Simulation summary

Q: What does DD-RSH-CAM give for interstitial Ru in orthorhombic Sb2Se3 (Pnma)?
A: The shortest Ru–Sb separation, defect charge +3 is 2.52 Å, the shortest Ru–Sb separation, defect charge +2 is 2.49 Å and the shortest Ru–Se separation, defect charge -2 is 2.52 Å.